Computed values

Calculations on crystalline Si₃Ge (P-4m2) with 7.5×10²⁰ cm⁻³ of Pb impurities at 2.08% Si-site occupancy (ordered alloy, periodic array of neutral dopants, site beside 2 Si and 2 Ge, at the undoped r2SCAN lattice, site symmetry mm2, no spin-orbit coupling) with DFT (r2SCAN) (remark: not checked against measurements; another form is close in energy, and other methods may prefer it) yield a zone-folding-corrected conduction-band group velocity relative to the undoped band's, at the Fermi level that one electron per dopant would give of 1, a spectral weight retained by the unfolded CB at the energy that one electron per dopant would fill it to of 97 %, a Pb-derived fraction of the conduction band (CB) at the nominal Fermi level for one electron per impurity of 2.4 % and a projected weight of the undoped conduction band on the atom to be replaced, at the level one electron per dopant would reach of 1.5 %.

With LAK on r2SCAN geometries, we obtain for tin-doped diamond (Fd-3m, 3.12% of C sites substituted, 5.5×10²¹ cm⁻³) (periodic array of neutral dopants, at the undoped r2SCAN lattice, no spin-orbit coupling) (remark: not checked against measurements) a zone-folding-corrected conduction-band group velocity relative to the undoped band's, at the Fermi level that one electron per dopant would give of 0.93, a spectral weight retained by the unfolded CB at the energy that one electron per dopant would fill it to of 77 %, a Sn-derived fraction of the conduction band (CB) at the nominal Fermi level for one electron per impurity of 7.6 % and a projected weight of the undoped conduction band on the atom to be replaced, at the level one electron per dopant would reach of 3.1 %.

Calculations on crystalline GaAlAs₂ (P-4m2) with 6.8×10²⁰ cm⁻³ of C impurities at 3.12% As-site occupancy (ordered alloy, periodic array of neutral dopants, at the undoped r2SCAN lattice, no spin-orbit coupling) with HSE06 on r2SCAN geometries (remark: not checked against measurements) yield a doped-to-undoped band velocity ratio at the Fermi surface, corrected for supercell band folding of 0.98, a Bloch character of the unfolded band at the Fermi energy of 96 %, a C character of the band at the Fermi surface of 1.5 % and a projected weight of the undoped band on the atom to be replaced, at the Fermi surface of 2.4 %.

Calculations on AlN (P63mc) with S on 1.39% of the N sites (6.7×10²⁰ cm⁻³) (periodic array of neutral dopants, at the undoped r2SCAN lattice, site symmetry m, no spin-orbit coupling) with LAK on r2SCAN geometries (remark: not checked against measurements) yield a zone-folding-corrected conduction-band group velocity relative to the undoped band's, at the Fermi level that one electron per dopant would give of 0.93, a spectral weight retained by the unfolded CB at the energy that one electron per dopant would fill it to of 85 %, a S-derived fraction of the conduction band (CB) at the nominal Fermi level for one electron per impurity of 1.6 % and a projected weight of the undoped conduction band on the atom to be replaced, at the level one electron per dopant would reach of 0.7 %.

With LAK on r2SCAN geometries, we obtain for crystalline Si₃Ge (P-4m2) with 1.9×10²⁰ cm⁻³ of Bi impurities at 0.521% Si-site occupancy (ordered alloy, periodic array of neutral dopants, site beside 2 Si and 2 Ge, at the undoped r2SCAN lattice, site symmetry mm2, no spin-orbit coupling) (remark: not checked against measurements; another form is close in energy, and other methods may prefer it) a doped-to-undoped band velocity ratio at the Fermi surface, corrected for supercell band folding of 0.92, a Bloch character of the unfolded band at the Fermi energy of 86 %, a Bi character of the band at the Fermi surface of 3.8 % and a projected weight of the undoped band on the atom to be replaced, at the Fermi surface of 0.4 %.

With DFT (r2SCAN), we obtain for GaAs (space group F-43m) doped with 6.9×10²⁰ cm⁻³ Hg occupying 3.12% of the Ga sublattice (periodic array of neutral dopants, at the undoped r2SCAN lattice, no spin-orbit coupling) (remark: not checked against measurements) a doped-to-undoped band velocity ratio at the Fermi surface, corrected for supercell band folding of 0.98, a Bloch character of the unfolded band at the Fermi energy of 78 %, a Hg character of the band at the Fermi surface of 6.0 % and a projected weight of the undoped band on the atom to be replaced, at the Fermi surface of 0.9 %.

Calculations on ZnTe (space group F-43m) doped with 2.8×10²⁰ cm⁻³ Al occupying 1.56% of the Zn sublattice (periodic array of neutral dopants, at the undoped r2SCAN+rVV10 lattice, no spin-orbit coupling) with DFT (r2SCAN) (remark: not checked against measurements) yield a doped-to-undoped band velocity ratio at the Fermi surface, corrected for supercell band folding of 0.99, a Bloch character of the unfolded band at the Fermi energy of 97 %, an Al character of the band at the Fermi surface of 3.3 % and a projected weight of the undoped band on the atom to be replaced, at the Fermi surface of 0.8 %.

Calculations on InAs (F-43m) with Sn on 3.12% of the As sites (5.6×10²⁰ cm⁻³) (periodic array of neutral dopants, at the undoped r2SCAN+rVV10 lattice, no spin-orbit coupling) with DFT (r2SCAN) (remark: not checked against measurements; the mass is rough, as the band is strongly mixed) yield a doped-to-undoped band velocity ratio at the Fermi surface, corrected for supercell band folding of 1.01.